Simulation summary

Task: estimate the PBEsol result for neutral antisite zirconium on the tantalum sublattice (site 3 of 3) in Zr2Ta5C7 [C2/m] (28-atom supercell).
Answer: average outward displacement of the defect's nearest neighbors 0.045 angstrom and maximum host-atom displacement 0.050 angstrom

Task: estimate the PBE+D3(BJ) result for a neutral selenium vacancy (next to 2 Bi and 4 Sb) in Bi2Sb2Se3Te3 [P1] (30-atom supercell).
Answer: average outward displacement of the defect's nearest neighbors -0.092 angstrom and maximum host-atom displacement 0.486 angstrom

Q: What does PBE give for neutral antisite platinum on the bismuth sublattice in HfPtBi [I4mm] (27-atom supercell)?
A: The average outward displacement of the defect's nearest neighbors is -0.033 angstrom and the maximum host-atom displacement is 0.245 angstrom.

Task: estimate the PBE+D3(BJ) result for a neutral phosphorus vacancy in CdZnP2S6 [C2] (30-atom supercell).
Answer: average outward displacement of the defect's nearest neighbors -0.384 angstrom and maximum host-atom displacement 1.678 angstrom

Task: estimate the PBE result for a neutral carbon vacancy (site 2 of 2) in hafnium carbide [P63mc] (32-atom supercell).
Answer: average outward displacement of the defect's nearest neighbors 0.006 angstrom and maximum host-atom displacement 0.179 angstrom

Q: What does PBEsol give for a neutral sodium vacancy (site 3 of 4) in Na6AsPSe8 [P-4] (32-atom supercell)?
A: The average outward displacement of the defect's nearest neighbors is -0.013 angstrom and the maximum host-atom displacement is 0.464 angstrom.

Q: What does PBE give for a neutral indium vacancy (site 2 of 3) in ScInN2 [Amm2] (24-atom supercell)?
A: The average outward displacement of the defect's nearest neighbors is 0.099 angstrom and the maximum host-atom displacement is 0.181 angstrom.

Q: What does PBEsol give for a neutral oxygen vacancy (site 3 of 4) in BST50 [Pm] (30-atom supercell) (remark: doubtful: the result may have an error that comes from the set-up or the analysis)?
A: The average outward displacement of the defect's nearest neighbors is 0.242 angstrom.

Q: What does PBE give for neutral antisite aluminum on the phosphorus sublattice (next to 4 Al) in Al2GaP3 [P3m1] (24-atom supercell)?
A: The average outward displacement of the defect's nearest neighbors is 0.157 angstrom and the maximum host-atom displacement is 0.199 angstrom.

Task: estimate the PBE+D3(BJ) result for a neutral gallium vacancy (next to 1 Ga and 3 Se) in Ga2SeS [P-6m2] (32-atom supercell).
Answer: average outward displacement of the defect's nearest neighbors -0.554 angstrom and maximum host-atom displacement 1.200 angstrom

Task: estimate the PBE result for a neutral aluminum vacancy (site 6 of 9) in Al12As9SbP2 [Pm] (24-atom supercell).
Answer: average outward displacement of the defect's nearest neighbors -0.109 angstrom and maximum host-atom displacement 0.195 angstrom

Q: What does PBEsol give for a neutral selenium vacancy in Cd3SSeTe [P3m1] (24-atom supercell, -1.5% in-plane biaxial strain, (0001)-oriented in the ordered crystal's frame)?
A: The average outward displacement of the defect's nearest neighbors is -0.264 angstrom and the maximum host-atom displacement is 0.855 angstrom.